PBE run on trigonal BaSi2 (P-3m1) finished: density of states within about 0.2 eV of the Fermi level = 0.327 states/eV per atom, mean Fermi velocity = 5.454 10⁵ m/s
r²SCAN run on GeSb2Te4, ultrathin sheet finished: electron affinity = 4.17 eV
r²SCAN run on TaVO5 (Cmmm), external pressure of 6 GPa (remark: doubtful: the gap is so narrow that the bands may be crossed or inverted) finished: theoretical smallest direct gap = 0.044 eV
PBEsol run on Cs2S3 (Cmc2_1), +2% equibiaxial strain in (010), other strain components zero finished: lowest optical phonon at the zone centre (negative if imaginary) = 29.53 cm⁻¹
r²SCAN run on Cs2NaAgF6 (Fm-3m) finished: density = 4.921 g/cm³, mean distance to the nearest neighbour = 2.328 Å, lattice constant a = 8.833 Å
HSE06@PBE run on HgZnSSe (R3m) finished: theoretical band gap = 1.21 eV
PBE run on ZrTiN2O (Cm), external pressure of 5 GPa finished: mean electron effective mass = 1.15 electron masses
PET-MAD-S 1.6 (machine-learned potential) run on In2GaAlN4 (P3m1), (0001) in-plane biaxial strain of +0.5% finished: volume = 13.3 Å³ per atom
PBEsol run on MoGaAs (I4mm) finished: volume = 14.9 Å³ per atom
PBE run on Ti7IrSi8 (Pm), +1% equibiaxial strain in (001), other strain components zero finished: theoretical band gap = 0.00 eV
PBEsol run on LaAgV2O6 (P4/mmm) finished: density of states within about 0.2 eV of the Fermi level = 0.332 states/eV per atom, spin polarisation near the Fermi level = 32.90 %, largest spin moment on one atom = 0.770 μB
MACE-MPA-0 (machine-learned potential) run on Cu2SiP2 (Pmmm), external pressure of 20 GPa finished: volume = 13.0 Å³ per atom
LDA run on Mg2SiGeO6 (R3), +1.5% equibiaxial strain in (0001), other strain components zero finished: mean distance to the nearest neighbour = 1.857 Å, shortest distance from Si to its first shell of neighbours = 1.780 Å, longest distance from Si to its first shell of neighbours = 1.848 Å
GLLB-SC run on 3R-CuRhO2, -1.6% uniaxial deformation along [1-100] (remark: doubtful) finished: hole mass (harmonic mean over directions) = 2.090 m_e
rev-vdW-DF2 run on TaMoSe2Te2 (P-6m2) finished: density of states within about 0.2 eV of the Fermi level = 0.795 states/eV per atom
PBE run on HfZrCSe (R3m) (remark: doubtful) finished: mean Fermi velocity = 5.339 10⁵ m/s